| Formula | System | Method | Remark | Result |
|---|---|---|---|---|
| amorphous In-Ga oxide (In:Ga = 1:2) | O atom (bonded to 1 In and 3 Ga; 3.62 Å from the defect) at an O vacancy holding one H (charge -1; as H on metal; the missing O was bonded to 2 Ga; nearest metals Ga at 1.4 Å, Ga at 1.7 Å, Ga at 2.6 Å, In at 2.9 Å and In at 3.5 Å) | r2SCAN | such values missed their lab check; a learned potential made the glass; metals trap two of the electrons, and in HSE06 such forms are almost never as stable as charge +1 | quadrupole coupling C_Q of ¹⁷O 2.30 MHz; field-gradient asymmetry η 0.44 |
| amorphous In-Ga-Zn oxide (In:Ga:Zn = 3:2:1) | O atom (bonded to 3 Ga; 2.67 Å from the defect) at interstitial H (charge -1; as H on metal; nearest metals Ga at 1.6 Å, Zn at 1.8 Å, Ga at 2.9 Å, Ga at 3.2 Å and In at 3.4 Å) | LAK on r2SCAN geometries | such values missed their lab check; a learned potential made the glass; usually not the lowest form at this charge | quadrupole coupling C_Q of ¹⁷O 5.93 MHz |
| non-crystalline Ga-Zn oxide of metal composition Ga:Zn = 1:1 | O atom (bonded to 3 Ga; 2.78 Å from the defect) at an O vacancy holding two H (charge +2; as one H on metal and a hydroxyl; the missing O was bonded to 2 Ga and 1 Zn; nearest metals Ga at 1.5 Å, Zn at 2.4 Å, Ga at 2.5 Å, Zn at 3.1 Å and Zn at 3.3 Å) | LAK on r2SCAN geometries | such values missed their lab check; a learned potential made the glass | quadrupole coupling C_Q of ¹⁷O 5.68 MHz |
| amorphous phase of In-Ga-Zn-O with 5:1:6 cation stoichiometry | O atom (bonded to 3 In and 1 Zn at 1.98 to 2.25 Å), quenched structure 7, no defects | HSE06 on r2SCAN geometries | such values missed their lab check; a learned potential made the glass | quadrupole coupling C_Q of ¹⁷O 2.15 MHz |
| non-crystalline In-Zn oxide of metal composition In:Zn = 5:1 | O atom (bonded to 4 In; to 3 In without the defect; 3.73 Å from the defect) at an O vacancy (charge +2; the missing O was bonded to 3 In; nearest metals In at 2.1 Å, In at 2.1 Å, In at 2.7 Å, Zn at 3.0 Å and In at 3.8 Å) | r2SCAN | such values missed their lab check; a learned potential made the glass | quadrupole coupling C_Q of ¹⁷O -1.82 MHz; field-gradient asymmetry η 0.50 |
| amorphous In-Ga oxide (In:Ga = 2:1) | O atom (bonded to 3 In and 1 Ga; to 2 In and 1 Ga without the defect; 3.33 Å from the defect) at an O vacancy holding one H (charge -1; as H on metal; the missing O was bonded to 3 In and 1 Ga; nearest metals In at 1.9 Å, Ga at 2.1 Å, In at 2.1 Å, In at 2.6 Å and In at 3.3 Å) | HSE06 on r2SCAN geometries | such values missed their lab check; a learned potential made the glass; the structure isn't a minimum in HSE06; it may ionize in a larger cell; metals trap two of the electrons, and in HSE06 such forms are almost never as stable as charge +1 | quadrupole coupling C_Q of ¹⁷O 3.84 MHz |
| amorphous phase of In-Ga-Zn-O with 2:1:3 cation stoichiometry | O atom (bonded to 2 In and 1 Zn; to 3 In and 1 Zn without the defect; 3.27 Å from the defect) at interstitial H (charge -1; as a hydroxyl; nearest metals Zn at 2.4 Å, Zn at 2.5 Å, Ga at 2.5 Å, In at 2.8 Å and Ga at 3.0 Å) | HSE06 on r2SCAN geometries | such values missed their lab check; a learned potential made the glass; metals trap two of the electrons, and in HSE06 such forms are almost never as stable as charge +1; includes a lasting rearrangement of the glass | quadrupole coupling C_Q of ¹⁷O 4.28 MHz |
| non-crystalline Ga-Zn oxide of metal composition Ga:Zn = 1:5 | O atom (bonded to 1 Ga and 3 Zn; to 1 Ga and 2 Zn without the defect; 3.11 Å from the defect) at interstitial H (charge -1; as a hydroxyl; nearest metals Zn at 2.3 Å, Zn at 2.4 Å, Zn at 2.6 Å, Ga at 2.6 Å and Zn at 2.6 Å) | HSE06 on r2SCAN geometries | such values missed their lab check; a learned potential made the glass; metals trap two of the electrons, and in HSE06 such forms are almost never as stable as charge +1; includes a lasting rearrangement of the glass | quadrupole coupling C_Q of ¹⁷O -2.20 MHz |